Calculated properties

* Mg$_8$Mn$_3$O$_{11}$ (R$\bar{3}$m): HSE06 magnetic moment per atom 0.00 μ_B/atom
* AgCa$_7$F$_{48}$Nb$_8$ (P$\bar{1}$): r²SCAN (remark: the magnetic order is undecided) magnetic moment per atom 0.11 μ_B/atom
* Hf$_3$Si (Cmcm), spin polarization neglected: r²SCAN cell volume per atom 19.9 Å3/atom
* trirutile magnesium tantalate: derived from HSE06, and from the study of self-trapping (r²SCAN, with the carrier's self-interaction removed), with any spin-orbit correction calculated electron polaron level relative to the valence band maximum, with any spin-orbit correction to E$_g$ 2.95 eV
* Ge$_{15}$O$_{48}$Sr$_{16}$Ta (Fm$\bar{3}$m): r²SCANh cell volume per atom 11.1 Å3/atom
* Hf$_4$N$_5$ (I4/m): r²SCAN enthalpy of formation -1.85 eV/atom
* Ru$_5$Si$_3$Zr$_2$ (R$\bar{3}$m): PBEsol magnetic moment per atom 0.00 μ_B/atom
* Eu$_2$Si (Pnma): r²SCAN magnetic moment per atom 4.67 μ_B/atom
* Hf$_2$O$_6$W (C2/m): r²SCAN+U+rVV10 enthalpy of formation -3.08 eV/atom
* Ac$_4$Pt$_3$Te (Amm2): r²SCAN enthalpy of formation -1.29 eV/atom
* HfLi$_2$N$_2$ (P$\bar{3}$m1): HSE06 calculated bandgap 2.93 eV
* PrCd3P3 (P63/mmc): HSE06 with spin-orbit coupling where it matters, averaged at 300 K, over all directions (remark: without spin-orbit coupling) average hole effective mass (HSE06) 0.43 m0
* Ag$_2$HgSe$_2$SnTe$_2$ (C2): r²SCAN+rVV10 cell volume per atom 30.4 Å3/atom
* HfSe$_4$Te (P2/m): r²SCAN+D4 (remark: with spin-orbit coupling) energy relative to competing phases 34 meV atom⁻¹
* Mg$_4$SSe$_2$Te (Pmn2$_1$): r²SCAN cell volume per atom 27.0 Å3/atom
* As$_2$FeSc$_6$ (P$\bar{6}$2m): r²SCAN enthalpy of formation -0.74 eV/atom
* bismuth tungstate (Aea2): HSE06 calculated E$_g$^dir 3.26 eV, calculated E$_{gap}$ with SO coupling 3.26 eV
* Cu$_3$SbSe$_4$(110) slab (P$\bar{4}$3m): the study of adsorption in BEEF-vdW (on RPBE's structures) BEEF-vdW ensemble uncertainty in the H adsorption energy 0.09 eV, BEEF-vdW ensemble spread in ΔE$_{ads}$(CO) 0.14 eV, BEEF-vdW ensemble uncertainty in the adsorption energy difference between H and CO 0.15 eV
* ThTl$_3$ (Pm$\bar{3}$m): r²SCAN bulk modulus K 66 GPa
* AgRuTe$_4$ (P2/m): r²SCAN ρ 7.30 g/cm³, energy relative to competing phases 106 meV atom⁻¹, E$_{coh}$ per atom 3.16 eV/atom, Fermi-level density of states 0.41 per eV per atom
* HfO$_4$Sn (P2/c): r²SCAN (remark: without LO-TO splitting) highest optical phonon frequency at Γ 761 cm-1
* MnNa$_2$O$_8$SrV$_2$ (P2$_1$/c), Ne interstitial: r²SCAN+U binding energy of a single interstitial Ne atom -1.08 eV, change in cell volume induced by one extra neon atom 9.9 Å3, Ne-induced change in net cell magnetic moment (one atom added) 0.00 Bohr magnetons
* Co$_{17}$Ni$_{12}$(211) slab (I$\bar{4}$3m): r²SCAN surface energy γ 2.38 J m⁻²
* trinickel silicide (Pm$\bar{3}$m): r²SCAN shear modulus μ 117 GPa, elastic modulus 303 GPa; vs measured: Young's modulus = 139.3 GPa